N12-SX gives KLiZnTe2 (space group I-4m2) a calculated minimum direct band gap of 2.509 eV and a hole effective mass (harmonic mean over directions) of 0.661 mₑ.
DFT (PBEsol) gives scheelite-type BaWO₄ (initialized in the I41/a phase) a calculated minimum direct band gap of 4.652 eV.